DFT results

1. a free-standing (101) film of 6 cation layers cut from tetragonal (P42/nmc) ZrO2, indexed on a 3.6 × 3.6 × 5.2 Å cell, bare, doped with 2 Ga for Zr and 1 O vacancy per 45 Å² cell, dopants in the outermost cation layer: one-shot HSE06 on r²SCAN+rVV10 orbitals and geometries (remark: not checked against measurements) ΔE_sol per Ga, β-Ga2O3 → m-ZrO2 0.253 eV per Ga